When Ni5SbTe2 (I4/mmm) (at 2 GPa) is calculated with r2SCAN+rVV10, the volume change is -3.501 %.
We ran PBEsol on ZnNi2Ge (Fm-3m) and found that its electron-phonon resistivity at 300 K is 17.2 μΩ·cm.
When Zn3Cd3MgS7 (R3m) is calculated with PBEsol (remark: without LO-TO splitting), the highest Γ-point phonon frequency is 390 1/cm.
When Mg3BN3 (magnesium boronitride) (P4/mmm) (at 5 GPa) is calculated with PET-OMAD-S (machine-learned potential), the incompressibility is 133 GPa.
When In5PtZr (P4/mmm) is calculated with r2SCAN+SOC, the calculated Eg is 0.00 eV.
When ordered Cd0.75Hg0.25S0.5Se0.5 (P3m1) is calculated with EV93, the hole effective mass (harmonic mean over directions) is 0.274 mₑ.
When In2B2AsP3 (P3m1) is calculated with HSE06, the formation enthalpy is 0.08 eV per atom.
We ran r2SCAN on ZnY2GeO6 (R-3) and found that its volume per atom is 11.1 Å³/atom.
We ran HSE06 on AuAgCs3I (I4/mmm) and found that its calculated Eg is 1.10 eV.
When CuBa2O3 (Immm) (-0.5% uniaxial strain parallel to [001]) is calculated with PET-MAD-S 1.6 (machine-learned potential), the strain-induced change in total energy is 0.142 meV/atom and the σ (uniaxial, tension positive) is -0.549 GPa.
We ran WC on La2S2Te (Immm) and found that its calculated Eg is 1.91 eV.
We ran MS-B86bl on MgRuSc2 (P4/mmm) (at 1.5 GPa) and found that its calculated Eg is 0.00 eV.